DFT (LDA) predicts that wurtzite cadmium(II) sulfide (+1% (0001) biaxial strain) has a lowest zone-center optical phonon frequency (negative if imaginary) of 41.84 1/cm. DFT-PBEsol predicts that Be [P63/mmc] (+1.6% biaxial strain in the (0001) plane) has a lowest zone-center optical phonon frequency (negative if imaginary) of 467.3 1/cm. MACE-MPA-0 (machine-learned potential) gives LiCaLaHf3O9 [P3m1, no. 156] a lowest zone-center optical phonon frequency (negative if imaginary) of -180.5 1/cm. DFT-PBE gives AgCu3O2 [R-3m] a lowest zone-center optical phonon frequency (negative if imaginary) of 82.05 1/cm. DFT-PBEsol predicts that thallium bismuth sulfide (TlBiS2) [R-3m, no. 166] (uniaxial [11-20] strain of -3.6%, laterally clamped) has a lowest zone-center optical phonon frequency (negative if imaginary) of 43.23 1/cm. Stillinger-Weber (force field) predicts that an atomically thin sheet of WSSe has a lowest zone-center optical phonon frequency (negative if imaginary) of 126.7 1/cm. vdW-DF-C09 gives Cu2ScGaO4 [P-3m1, no. 164] a lowest zone-center optical phonon frequency (negative if imaginary) of 43.41 1/cm. DFT-PBEsol predicts that InAl2N3 [P63mc] has a lowest zone-center optical phonon frequency (negative if imaginary) of 58.89 1/cm. MACE-MPA-0 (machine-learned potential) gives GeZrO4 [P-4m2, no. 115] a lowest zone-center optical phonon frequency (negative if imaginary) of -69.02 1/cm. DFT-PBEsol predicts that WMoSe6 [P4mm, no. 99] has a lowest zone-center optical phonon frequency (negative if imaginary) of -74.96 1/cm. revPBE gives hcp titanium (+3.6% shear deformation between [0001] and [1-100]) a lowest zone-center optical phonon frequency (negative if imaginary) of 130.6 1/cm. DFT-PBEsol gives lanthanum oxychloride (LaOCl) [P4/nmm, no. 129] a lowest zone-center optical phonon frequency (negative if imaginary) of 114.5 1/cm, an average high-frequency dielectric constant of 4.455, a mean long-wavelength refractive index of 2.111 and a birefringence (n_e − n_o) of -0.051. PET-MAD-S 1.6 (machine-learned potential) predicts that α-lithia (+3.6% (110) biaxial strain, out-of-plane dimension fixed) has a lowest zone-center optical phonon frequency (negative if imaginary) of 369.4 1/cm. optB88-vdW predicts that HfAuAl [F-43m, no. 216] has a lowest zone-center optical phonon frequency (negative if imaginary) of 157.4 1/cm. MACE-MPA-0 (machine-learned potential) predicts that HfOSe [F-43m, no. 216] has a lowest zone-center optical phonon frequency (negative if imaginary) of 116.4 1/cm. PET-OMAD-S (machine-learned potential) gives YGaN2 [P3m1, no. 156] a lowest zone-center optical phonon frequency (negative if imaginary) of 117.3 1/cm. DFT-r2SCAN gives IrPt [R-3m] a lowest zone-center optical phonon frequency (negative if imaginary) of 110.4 1/cm. DFT-PBE gives cubic calcium zirconium oxide [Pm-3m, no. 221] a lowest zone-center optical phonon frequency (negative if imaginary) of -167.9 1/cm. rVV10 gives nickel thiophosphate (NiPS3) [C2/m, no. 12] (+1.5% (001) biaxial strain, out-of-plane dimension fixed) a lowest zone-center optical phonon frequency (negative if imaginary) of 103.5 1/cm. PET-OMat-S (machine-learned potential) predicts that ScInBN3 [P-3m1] has a lowest zone-center optical phonon frequency (negative if imaginary) of -415.8 1/cm. DFT (LDA) predicts that Sb2Te3 [R-3m] has a lowest zone-center optical phonon frequency (negative if imaginary) of 52.34 1/cm. MACE-MPA-0 (machine-learned potential) predicts that fluorite-type CoSi2 [Fm-3m] (-0.8% biaxial strain in the (001) plane) has a lowest zone-center optical phonon frequency (negative if imaginary) of 307.0 1/cm. DFT-PBEsol predicts that Al4AsSb3 [R3m, no. 160] (+3% (0001) biaxial strain, out-of-plane dimension fixed) has a lowest zone-center optical phonon frequency (negative if imaginary) of 43.54 1/cm. vdW-DF gives tetragonal zirconium oxide (+3.6% (001) biaxial strain) a lowest zone-center optical phonon frequency (negative if imaginary) of -87.99 1/cm.